First-principles data

According to ωB97X-D3(BJ), the transition state of the gas-phase silylation Cu(dmap)2 + SiHCl3 → Cu(SiCl3)(dmap) + Hdmap (doublet path, step 2 of 2; Hdmap: 1-dimethylamino-2-propanol, dmap: 1-dimethylamino-2-propoxide) has a r_Cu–N (bond cleaved in the reaction) of 2.04 Å, a Mayer bond order (MBO) of the Cu–N bond cleaved during the reaction of 0.81, a r_H–Si (bond cleaved in the reaction) of 2.25 Å, a Mayer bond order (MBO) of the H–Si bond cleaved during the reaction of 0.30, a d(Cu–Si) for the bond formed by the reaction of 3.10 Å and a Cu-Si Mayer bond order (bond formed by the reaction) of 0.17.